Calculated properties

crystal  space group  case  method  remark  result
BaRhGa  P4/nmm  constrained to the SrRhGa lattice  PBEsol  without LO-TO splitting  highest Γ-point phonon frequency 240 cm-1
Sn2GeSi  P3m1  +1.5% biaxial strain in the (11-20) plane  HSE06  -  calculated bandgap 0.00 eV